Q: What does DFT-r2SCAN give for intermetallic RhPb in Pm-3m?
A: The calculated density is 13.76 g/cm^3, the atomization energy per atom is 4.04 eV per atom and the density of states at the Fermi level is 1.06 per eV per atom.

Task: estimate the DFT-r2SCAN result for CaBi2O4Br in P4/mmm.
Answer: ΔEf -1.67 eV per atom

Q: What does DFT-PBE give for TiMo4B15 in R3m?
A: The calculated density is 5.86 g/cm^3, the decomposition energy (negative if stable) is 45 meV/atom, the atomization energy per atom is 6.60 eV per atom and the density of states at the Fermi level is 0.22 per eV per atom.

Q: What does DFT-PBE give for thallium copper sulfide (TlCu3S2) in P-3m1 (without spin polarization)?
A: The calculated density is 5.18 g/cm^3 and the atomization energy per atom is 3.36 eV per atom.